According to r²SCAN, averaged at 300 K, Mg3ZnO4 (Pm-3m) has a mean hole mass of 0.92 mₑ. According to r²SCAN, averaged at 300 K, tetragonal Al$_{3}$GaN$_{4}$ (I$\bar{4}$2m) has a mean hole mass of 1.31 mₑ. According to r²SCAN, averaged at 300 K, zinc-blende ZnSe (F$\bar{4}$3m) has a mean hole mass of 0.65 mₑ. In experiments on it, the hole mass is 0.6 m_e (zincblende, 300 K). According to r²SCAN, averaged at 300 K, rutile GeO$_{2}$ (P4$_{2}$/mnm) has a mean hole mass of 1.39 mₑ.